1. hydroxylated monoclinic HfO2 (-111) with terminal and bridging OH densities of 2.3 and 2.3 nm⁻² respectively, reaction O-TiCl3* + H2O → O-TiCl2(OH)* + HCl (co-reactant's ligand exchange; following O-H* + TiCl4 → O-TiCl3* + HCl; the grafted Ti is bonded to two O of the surface), 1.31 nm² supercell: r²SCAN+rVV10 (remark: the saddle covers only part of the step) transition-state shift in the cell's outward dipole with respect to the surface before the reaction step 0.30 e Å